Computed values

HSE06 predicts that GeO6Sn2 [P-421m, no. 113] has a calculated least direct gap of 2.89 eV, a calculated band gap with spin-orbit coupling of 2.89 eV, a density of 6.76 g/cm³ and an energy above competing phases of 36 meV/atom. r²SCAN predicts that Nb2O5 [I4mm, no. 107] has a calculated least direct gap of 2.39 eV and a calculated band gap with spin-orbit coupling of 1.99 eV. In the lab, Nb2O5 (orthorhombic, Pbam) shows a band gap of 3.5 eV. In the lab, Nb2O5 (phase not stated) shows a band gap of 3.4 eV (n-type). HSE06 predicts that CdO7Rb2Zn5 [Pmn21, no. 31] has a calculated least direct gap of 2.22 eV and a calculated band gap with spin-orbit coupling of 2.22 eV. HSE06+D3 gives CdF2H2HgO2 [P21, no. 4] a calculated least direct gap of 2.97 eV, a calculated band gap with spin-orbit coupling of 2.62 eV, a density of 6.79 g/cm³ and an energy above competing phases of 12 meV/atom. HSE06 predicts that Ga3O4 [P63mc, no. 186] has a calculated least direct gap of 2.80 eV and a calculated band gap with spin-orbit coupling of 2.59 eV. HSE06 gives CaCd(AsO4)(OH) [C2/c] a calculated least direct gap of 4.54 eV. HSE06 predicts that Be2O3Zn [Cmc21, no. 36] has a calculated least direct gap of 5.76 eV. r²SCAN+U gives Mo2O6Sc [P21, no. 4] a calculated least direct gap of 1.11 eV. HSE06 predicts that CdH4K2 [Pnma, no. 62] has a calculated least direct gap of 4.94 eV and a calculated band gap with spin-orbit coupling of 4.90 eV. HSE06 gives Cs2AgNbTe4 [Fddd] a calculated least direct gap of 2.08 eV. HSE06 predicts that B2C2Mg [Cmce, no. 64] has a calculated least direct gap of 2.02 eV. HSE06 predicts that SrCuZnGaS4 [Cc] has a calculated least direct gap of 3.16 eV.